First-principles data

* InSn3Sb(312) slab [No. 12]: r2SCAN+rVV10 surface energy σ 0.7 J m⁻²
* CuAuO(SeO3) [No. 2]: r2SCAN+rVV10 maximum local magnetic moment 0.60 μB, saturation magnetic polarisation J_s 0.00 T, lowest energy among non-FM spin configurations, referenced to FM -43.2 meV per magnetic atom
* Ba3SiSe5 [No. 186]: r2SCAN meta-GGA G 11 GPa, Young's modulus 30 GPa
* Nb2Se3 [No. 182]: r2SCAN meta-GGA ΔH_f -1.0 eV per atom
* Cu2AsF [No. 4]: r2SCAN+rVV10 V/N 14 Å³ per atom
* CoSnF7 [No. 2]: r2SCAN+U+rVV10 density 4.86 g/cm3, formation energy with respect to competing phases 16 meV/atom
* LaFeGe [P-6m2]: r2SCAN meta-GGA V/N 23 Å³ per atom
* NaMnAs [No. 129]: r2SCAN meta-GGA density 4.14 g/cm3, formation energy with respect to competing phases -174 meV/atom, E_coh 3.08 eV per atom; vs experimental value: density = 4.09 g/cm³ (Cu2Sb type, measured density)
* BeGa2Te2 [No. 8]: r2SCAN+rVV10 density 5.32 g/cm3, formation energy with respect to competing phases 31 meV/atom, E_coh 3.31 eV per atom, DOS(E_F) 0.06 per eV per atom
* TiO(SO3) [No. 14]: r2SCAN meta-GGA magnetic moment 0.0 Bohr magnetons per atom
* K13Cu15Te14 [No. 143]: optB86b-vdW magnetic moment 0.0 Bohr magnetons per atom
* Sr2MnCrAsO3 [P4/nmm]: r2SCAN meta-GGA maximum local magnetic moment 3.78 μB, saturation magnetic polarisation J_s 0.00 T, lowest energy among non-FM spin configurations, referenced to FM -275 meV per magnetic atom
* YAl3Se6 [No. 2]: r2SCAN+rVV10 magnetic moment 0.0 Bohr magnetons per atom
* Os2TaAl [No. 123]: r2SCAN meta-GGA ΔH_f -0.6 eV per atom
* CoNi2Cu2 [No. 166]: r2SCAN meta-GGA density 9.24 g/cm3, formation energy with respect to competing phases 25 meV/atom, E_coh 4.35 eV per atom, DOS(E_F) 0.74 per eV per atom
* VCuSi [No. 189]: r2SCAN meta-GGA ΔH_f -0.3 eV per atom
* SrInRhO4 [Pmc21]: r2SCAN meta-GGA ΔH_f -1.9 eV per atom
* FeNb5O14 [No. 12]: r2SCAN meta-GGA V/N 14 Å³ per atom
* Ba3Si(BF4)4F6(10-2) slab [No. 1]: r2SCAN meta-GGA surface energy σ 0.3 J m⁻²
* FeBSe3 [No. 62]: r2SCAN+rVV10 maximum local magnetic moment 3.19 μB, saturation magnetic polarisation J_s 0.00 T, lowest energy among non-FM spin configurations, referenced to FM -106 meV per magnetic atom
* B2 FeSi: HSE06, intrinsic part, bands filled at 300 K HSE06 SHC 14 ħ/e S/cm, collinear spin Hall conductivity from HSE06 with spins parallel to the spin current 0 ħ/e S/cm
* CaSnP2 [No. 122]: r2SCAN+rVV10 magnetic moment 0.0 Bohr magnetons per atom
* Th2Tc3Co [No. 12], double counting: fixed, kelvin: 600: PBEsol+DMFT at 600 K with a fixed double counting, paramagnetic DMFT bandgap E_g in the PM phase 0.0 eV, mass renormalisation factor within DMFT 1.40, γ per formula unit (DMFT) 26.9 mJ/(mol K²), maximum persistent local moment μ_loc (one Cartesian component, paramagnetic DMFT) 0.50 μB, largest DMFT instantaneous on-site magnetic moment (z component) 1.74 μB
* CuAgBi [No. 1]: r2SCAN+rVV10 density 9.92 g/cm3, formation energy with respect to competing phases 37 meV/atom, E_coh 3.25 eV per atom, DOS(E_F) 0.26 per eV per atom
* Co2Ni3In [No. 8]: r2SCAN meta-GGA (remark: the magnetic order is undecided) maximum local magnetic moment 2.10 μB, saturation magnetic polarisation J_s 0.81 T, unsigned degree of spin polarisation at E_F 45 %, lowest energy among non-FM spin configurations, referenced to FM 0.0 meV per magnetic atom
* Bi2O(SO2)S [No. 67]: r2SCAN+rVV10 V/N 17 Å³ per atom
* Fe6Co2Rh3Ga [No. 10]: r2SCAN meta-GGA magnetic moment 2.0 Bohr magnetons per atom
* Cu2Mn(PO4)2 [No. 2]: r2SCAN+U (remark: the magnetic order is undecided) maximum local magnetic moment 4.22 μB, saturation magnetic polarisation J_s 0.00 T, lowest energy among non-FM spin configurations, referenced to FM -28 meV per magnetic atom
* Fe4O7 [C2/c]: r2SCAN+U density 4.94 g/cm3, formation energy with respect to competing phases 137 meV/atom
* Bi2Mo2O7 [Fd-3m]: r2SCAN+rVV10 maximum local magnetic moment 1.14 μB, saturation magnetic polarisation J_s 0.33 T, unsigned degree of spin polarisation at E_F 100 %, lowest energy among non-FM spin configurations, referenced to FM 13.8 meV per magnetic atom
* Nb2Fe3Ru [No. 194]: r2SCAN meta-GGA K_0 188 GPa
* Ga3WN5 [No. 156]: r2SCAN meta-GGA ΔH_f -0.5 eV per atom